Simulation summary

With r²SCAN, we obtain for LuFeC2 (space group P4/nmm) (remark: doubtful) an orbital moment of the most magnetic element of 0.043 μB. Calculations on YCoMn (space group Pmma) with WC yield a density of states within about 0.2 eV of the Fermi level of 1.157 states/eV per atom. Calculations on Ti3Ru4Ni2Al3 (space group P-3m1) with GGA-PBEsol yield a lattice constant a of 4.221 Å, a lattice constant c of 10.33 Å, a density of 7.777 g/cm³ and a mean distance to the nearest neighbour of 2.549 Å. With GGA-PBEsol, we obtain for ordered Sc0.6Al0.2Ga0.2N (space group Imm2) a transverse speed of sound in a polycrystal of 5.407 km/s and an elastic Debye temperature of 817.6 K. With GGA-PBEsol, we obtain for Hf3Ni3Ge2Si (space group P-62m) (+3.6% biaxial strain parallel to (10-10), zero out-of-plane strain) a density of states within about 0.2 eV of the Fermi level of 0.527 states/eV per atom, an energy relative to the unstrained cell of 43.27 meV/atom and a mean in-plane stress, positive in tension of 12.16 GPa. With HSE, we obtain for β-tantalum heminitride (under uniaxial strain of +2.4% in the [1-100] direction, other dimensions fixed) a theoretical band gap of 0.00 eV. As measured, unstrained Ta2N (phase not stated) has a band gap of 0 eV (metallic, no gap). Calculations on ordered Cs0.5Rb0.5O4Br0.5Cl0.5 (space group R3m) with HSE yield a volume of 20.0 Å³ per atom. Calculations on CoAl (space group P213) with GGA-PBEsol yield a density of states within about 0.2 eV of the Fermi level of 0.785 states/eV per atom. Calculations on C2H8BrN (space group C2/m) with ωB97X yield a theoretical smallest direct gap of 10.92 eV. With GGA-PBEsol, we obtain for SrBiFeSnO6 (space group R3) (remark: not the ground state) a shear modulus (Hill average) of 59.06 GPa, a Young's modulus (Hill average) of 154.9 GPa, an elastic constant C11 of 241.7 GPa, an elastic constant C12 of 131.0 GPa, an elastic constant C13 of 79.19 GPa and an elastic constant C33 of 191.2 GPa. Calculations on Ti3MoRu3Co (space group P4mm) (+2% biaxial strain in the (100) plane) with HSEsol (remark: doubtful) yield a volume of 14.2 Å³ per atom. Calculations on Ta2TiSi2C5 (space group P3m1) (at 20 GPa) with r²SCAN yield a density of states within about 0.2 eV of the Fermi level of 0.329 states/eV per atom.